Pt₃Rb₂SnTe₆ in R3̄m; vdW-DF-cx; density 7.25 g/cm³; energy above competing phases 107 meV/atom
C₁₁Li₂V₆ in Fmmm; r²SCAN; density 3.95 g/cm³; energy above competing phases 112 meV/atom; cohesive energy 6.34 eV/atom; states at Fermi level 0.43 per eV per atom
HfO₄Th in C2/c; r2SCAN+rVV10; density 9.78 g/cm³; cohesive energy 8.07 eV/atom
Hf₂ReRh in P4/mmm; r²SCAN; density 15.54 g/cm³; cohesive energy 7.18 eV/atom; states at Fermi level 0.293 per eV per atom
C₅Hf₆ in C2/m; r²SCAN; density 12.51 g/cm³; energy above competing phases -14 meV/atom; cohesive energy 7.97 eV/atom; states at Fermi level 0.21 per eV per atom
Ac2AsSe in Fd-3m; r²SCAN; density 7.76 g/cm³; energy above competing phases -16 meV/atom; cohesive energy 5.14 eV/atom; states at Fermi level 0.34 per eV per atom
Zn6Sc5N9 in P-3m1; r²SCAN; density 5.41 g/cm³; energy above competing phases 10 meV/atom; cohesive energy 4.69 eV/atom
CsIn₇Sc₆Te₁₄ in R3̄; r2SCAN+rVV10; density 5.74 g/cm³; cohesive energy 3.75 eV/atom; states at Fermi level 0.348 per eV per atom